DFT results

## rhombohedral NaInSe<sub>2</sub> (R-3m), Ti<sub>In</sub> defect, dopant: Ti, 25%
GGA-PBEsol results
remark: doubtful: the moment doesn't fit the electron count, so bands are partly filled on this k-mesh
net spin magnetic moment per cell: 0.725 μ_B
maximum spin magnetic moment on a single atom: 0.510 μ_B

## 1T-HfSe<sub>2</sub>, nanosheet, thickness 1 layer
MS2 results
valence band maximum below the vacuum level: 5.73 eV

## Hf2InC MAX phase (P63/mmc), (10-10) surface, 11.5 Å film
GGA-PBE results
WF: 3.64 eV

## monoclinic HfSnSe<sub>2</sub>Te<sub>2</sub> (P2/m), nanosheet, 2-layer slab
rVV10 results
WF: 5.58 eV